compound; system; theory; remark; initial-state In 3d binding-energy shift caused by the defect (one atom 3.1 Å from the defect's centre) [eV]; initial-state Ga 2p binding-energy shift caused by the defect (one atom 3.3 Å from the defect's centre) [eV]; initial-state O 1s binding-energy shift caused by the defect (one atom 3.3 Å from the defect's centre) [eV]; initial-state Si 2p binding-energy shift caused by the defect (one atom 3.3 Å from the defect's centre) [eV]; initial-state Zn 2p binding-energy shift caused by the defect (one atom 3.4 Å from the defect's centre) [eV]; initial-state O 1s binding-energy shift caused by the defect (one atom 3.6 Å from the defect's centre) [eV]
amorphous SiO2 on an amorphous InGaZnO4 substrate; "O vacancy with added H and F (charge +2; 2.9 Å into the amorphous InGaZnO4 from the interface; nearest its centre are Zn at 0.9 Å, F at 1.5 Å and O at 1.7 Å) in a stack"; PBEsol on HSE06 geometries; "atoms' shifts narrowly missed their lab check; one small model of the interface; includes a wider rearrangement of the stack"; 0.48; 0.72; 0.60; 0.12; 0.60; 0.48